Calculated properties

1. Al6P2As3Sb in Cm, +1.6% [001] uniaxial strain: PBE+D3(BJ) hole effective mass mh* harmonically averaged over directions 0.282 m_0
2. strontium lead zirconium oxide SrPbZr2O6 in Pmm2: DFT (PBE) (remark: doubtful) hole effective mass mh* harmonically averaged over directions 1.914 m_0
3. lanthanum bismuth aluminum oxide LaBiAl2O6 in P4_2/mcm: r2SCAN+D3(BJ) hole effective mass mh* harmonically averaged over directions 1.022 m_0
4. HfSiC2 in P6_3mc, -1.6% (0001) biaxial strain: DFT (PBE) hole effective mass mh* harmonically averaged over directions 0.272 m_0
5. ordered Sc2Se1.5Te1.5 in C2/m: DFT (LDA) (remark: doubtful: the gap is so narrow that the bands may be inverted) hole effective mass mh* harmonically averaged over directions 0.198 m_0
6. platinum diselenide, 2D sheet: GLLB-SC hole effective mass mh* harmonically averaged over directions 1.531 m_0
7. In3GaTe4 in P3m1: r2SCAN+D3(BJ) hole effective mass mh* harmonically averaged over directions 0.191 m_0
8. strontium stannate in Imma: AM05 (remark: doubtful) hole effective mass mh* harmonically averaged over directions 1.849 m_0
9. lead(II) sulfide in Cmcm: rev-vdW-DF2 hole effective mass mh* harmonically averaged over directions 0.205 m_0 [measured: PbS (halite, Fm-3m): hole mass = 0.1 m_e (density-of-states)]
10. h-boron nitride in P6_3/mmc, under biaxial strain of +2% in the (0001) plane, other dimensions fixed: optB88-vdW (remark: doubtful) hole effective mass mh* harmonically averaged over directions 0.967 m_0
11. potassium lithium tin nitride KLiSnN2 in P-4m2, +1% (100) biaxial strain: AM05 (remark: doubtful) hole effective mass mh* harmonically averaged over directions 1.882 m_0
12. MoSSe in P3m1: DFT (LDA) hole effective mass mh* harmonically averaged over directions 0.807 m_0
13. InScO3 in P3m1, +2.4% biaxial strain in the (11-20) plane, other dimensions held: vdW-DF-cx (remark: doubtful) hole effective mass mh* harmonically averaged over directions 0.859 m_0
14. PZO in P4mm: DFT (r2SCAN) hole effective mass mh* harmonically averaged over directions 0.589 m_0
15. SnWO5 in Cm: WC (remark: doubtful) hole effective mass mh* harmonically averaged over directions 5.834 m_0
16. MgSn5O6 in P4mm, +0.75% biaxial strain in the (001) plane: PBE+D3(BJ) hole effective mass mh* harmonically averaged over directions 1.491 m_0, strain energy per atom 0.897 meV/atom, average in-plane stress (tensile positive) 1.229 GPa